First-principles data

crystal  space group  case  functional  calculated bandgap [eV]
AuAs  Imma  on the lattice of AuP  r²SCAN  0.00